Crystal	Symmetry	Theory	Remark	ΔH_f [eV/atom]	experiment
YPd	Cmcm	HSE	-	-1.06	YPd (phase not stated): formation enthalpy = -190 kJ/mol, or -0.984 eV/atom (298 K, high temperature calorimetry)
NiLaSr2	P4mm, tetragonal	r²SCAN	-	0.02	-
TaMoS2Se2	P-6m2, hexagonal	HSE06+D3(BJ)	-	-1.02	-
chalcopyrite InAuTe2	-	GGA-PBEsol	-	-0.17	-
HfZrO4	I4_1/a, tetragonal	r²SCAN	-	-3.83	-
Mo3GeSi2	P4/mmm, tetragonal	PET-MAD-S 1.6 (machine-learned potential)	-	-0.05	-
NiSe	Fm-3m	HSE	doubtful: a missing or small moment may come from starting with too little spin, or none	-0.17	NiSe (phase not stated): formation enthalpy = -74.9 kJ/mol, or -0.388 eV/atom (298 K)
AuPdSb2	P-3m1, trigonal	HSE	-	-0.31	-
Pt5IrNb2	I4/mmm, tetragonal	MACE-MPA-0 (machine-learned potential)	-	-0.53	-
TaRb2CsPo4	I-42m, tetragonal	GGA-PBEsol	-	-0.49	-
GaCuBe2Te4	I-42m, tetragonal	HSE	doubtful: it includes the strain energy of another functional's geometry	-0.44	-
Ga2PdY	R-3m, rhombohedral	MACE-MPA-0 (machine-learned potential)	-	-0.73	-